DFT results

Within PET-OMat-S (machine-learned potential), AgInGa₅ (P4/mmm, no. 123) (remark: doubtful: it relaxed to a cell whose proportions differ from the given one's by over 8%) is found to have a volume per atom of 21 Å3/atom. ordered Mg₀.₅Hg₀.₂₅Zn₀.₂₅Te (Cm, no. 8) was studied in DFT-PBEsol, where its density equals 5.324 g/cm³, its avg. NN distance r_NN equals 2.711 Å, its a-axis length equals 16.66 Å, its lattice constant b equals 4.489 Å, its c-axis length equals 7.771 Å and its angle β between the conventional lattice vectors a and c equals 117.7 degrees. Within PBEsol+U, HgMn₃Se₃Te (P3m1, no. 156) (magnetic ordering: ferromagnetic) is found to have a largest local spin magnetic moment μ_spin of 4.602 μB. Within DFT-PBEsol, V₂Pt₃Zn (P4/mmm, no. 123) ((110) biaxial strain, ε_∥ = +1.6%, ε_⊥ = 0) is found to have a calculated band-gap energy of 0.0 eV. Within DFT-r2SCAN, Ca3ZnO (Pm-3m) (+2% biaxial strain in the (110) plane) is found to have a density of states within about 0.2 eV of the Fermi energy of 0.550 states/eV per atom, a strain energy E_s of 5.847 meV/atom and an average in-plane stress (tensile positive) of 2.094 GPa. Mg₃RuPd₂InPb₂ (Amm2, no. 38) was studied in HISS, where its volume per atom equals 19 Å3/atom. Within DFT-HSE06, YZnIn (Imm2, no. 44) is found to have a calculated band-gap energy of 0.0 eV. Within DFT-PBEsol, AuCu2Al (P4/mmm) (on the lattice of PdCu2Al) is found to have a bulk modulus of 204 GPa.